DFT (r2SCAN) gives a Σ = 13 (431)[-111] symmetrical tilt grain boundary decorated with tantalum in face-centred cubic Cu (substituting for Cu, 3.07 solute atoms per nm²) a min. Ta-Cu interatomic distance, d_min of 2.58 angstrom, a Q_Bader of solute Ta of 1.25 e and a grain boundary expansion relative to the clean boundary, measured along the boundary normal of 0.08 angstrom.